When an M-phase (P21/c) ZrO2 (001) film with 6 layers of metal ions and vacuum on both sides (with 1 HF taken up on each face per 27 Å² cell) is calculated with r2SCAN+rVV10 (remark: not checked against measurements), the average bond length d_avg of surface F coordinated to 2 metal atoms is 2.15 Å, the ⟨q_Bader⟩ of surface F_2c is -0.76 e, the average bond length d_avg of surface O coordinated to 2 metal atoms is 1.99 Å, the ⟨q_Bader⟩ of surface O_2c is -1.22 e, the average bond length d_avg of surface O coordinated to 3 metal atoms is 2.12 Å and the ⟨q_Bader⟩ of surface O_3c is -1.32 e.

When a free-standing (110) slab of polar orthorhombic (Pca21) Hf0.5Zr0.5O2 with 8 cation layers (polar axis c, Hf and Zr in alternate planes, with 3 × (O replaced by 2 F) on each face per 37 Å² cell) is calculated with r2SCAN+rVV10 (remark: not checked against measurements; it may have no barrier to the lower form; only metastable), the mean bond length of F bound to 2 cations (inside the film) is 2.16 Å and the mean Bader charge of F bound to 2 cations (inside the film) is -0.80 e.

When a free-standing rock-salt (Fm-3m) MgO(100) slab with 8 cation layers (2×2 cell, with 2 × (O replaced by 2 F) on each face per 35 Å² cell) is calculated with r2SCAN+rVV10 (remark: not checked against measurements), the average bond length d_avg of surface F coordinated to 2 metal atoms is 1.84 Å, the ⟨q_Bader⟩ of surface F_2c is -0.85 e, the average bond length d_avg of surface F coordinated to 4 metal atoms is 2.08 Å, the ⟨q_Bader⟩ of surface F_4c is -0.91 e, the average bond length d_avg of surface O coordinated to 4 metal atoms is 1.97 Å and the ⟨q_Bader⟩ of surface O_4c is -1.62 e.

We ran r2SCAN+rVV10 on a free-standing (001) slab of polar orthorhombic (Pca21) HfO2 with 8 cation layers (polar axis c, with 2 × (O replaced by 2 F) on each face per 26 Å² cell, faces named by its polarization as cut) (remark: not checked against measurements; the film left that phase as it relaxed, and what it became depends on the search) and found that its ⟨M–F⟩ bond length of 2-coordinated F at the negative polar (P⁻) termination is 2.10 Å, its Bader charge averaged over F atoms bound to 2 cations on the face with negative polarization charge is -0.74 e, its ⟨M–O⟩ bond length of 3-coordinated O at the negative polar (P⁻) termination is 2.06 Å and its Bader charge averaged over O atoms bound to 3 cations on the face with negative polarization charge is -1.28 e.